Formula; System; Theory; Remark; Result
Si dangling bond (backed by three O) with added NH2 near the interface of nitrided SiO2 on Si(001); a-SiO2 side of interface 1, d = 5.9 Å; HISS; "one site in one model; the site was built around H, so may be tight; a lower structure may be missing; not checked against measurements"; "ΔE_rxn for passivation against N2 and H2 molecules at a mid-gap EF of Si (negative exothermic) -2.93 eV; energy change on passivation by NH3, giving off 1/2 H2, with the Fermi level at the centre of the silicon band gap (negative if energy is released) -1.71 eV"
V_O with NH added, near the amorphous SiO2/amorphous InGaZnO4 interface; a-SiO2 side of interface 1, d = 0.3 Å; HSE06; "one site in one model; a nearby site is lower; a lower state of another sort isn't counted; the passivant doesn't stay bonded at the defect; includes a wider rearrangement of the stack; not checked against measurements"; "defect passivation energy versus isolated N2 and H2 molecules, negative if exothermic, EF at mid-gap of amorphous InGaZnO4 -0.57 eV; ΔE_rxn for passivation from NH3 releasing H2 (exothermic negative), at mid-gap EF of amorphous InGaZnO4 0.55 eV"